First-principles data

r²SCAN run on Si2CGe (Pmm2, no. 25), silicon-site boron (site 6 of 6), substituted fraction x = 1/24 finished: density of states within about 0.4 eV of the Fermi energy = 0.105 states/eV per atom
HSE run on SrVCoP2 (I-4m2, no. 119), cobalt-site nickel, substituted fraction x = 1/5 finished: density of states within about 0.4 eV of the Fermi energy = 0.223 states/eV per atom, spin polarization P close to the Fermi level = 32.55 %, M_tot per cell = 12.99 μ_B, max. atomic spin moment m_s = 1.690 μ_B
r2SCAN+D3(BJ)-ATM run on Ba2Ir3O8 (C2/m, no. 12), oxygen-site nitrogen (site 2 of 3), substituted fraction x = 1/16 (remark: doubtful: the average over energy may be far from the value at the Fermi level itself, and can even change the other way) finished: density of states within about 0.4 eV of the Fermi energy = 0.424 states/eV per atom
WC run on HfNi6Zn (P-6m2, no. 187) finished: density of states within about 0.4 eV of the Fermi energy = 1.110 states/eV per atom, max. atomic spin moment m_s = 0.000 μ_B